compound & symmetry & functional & ⟨dNN⟩ (Zr site, 16-fold coordination) [angstrom] \\
\hline
SrZrFe4Ge4 & C2/m & DFT (PBEsol) & 3.104 \\